compound	theory	dopant-induced volume change [Å3]	residual ΔE after dopant removal [eV]	magnitude of the residual volume change after removing the dopant [Å3]
substitutional As on Si site 2 (1 Ti and 4 Si neighbors) in layer 2 of the a-Ti₀.₅₀Si₀.₅₀/Si interface (sample 7)	r²SCAN	5.25	0.014	2.3